First-principles data

crystal	space group	theory	remark	result
PtNi2Pb4	R-3m, #166	SevenNet-l3i5 (machine-learned potential)	-	lowest optical-branch frequency at the BZ center (negative for an imaginary mode) 43.92 cm⁻¹
Zr4Li	C2/m	PET-OMAD-S (machine-learned potential)	without LO-TO splitting	highest Γ-point phonon frequency 409 cm⁻¹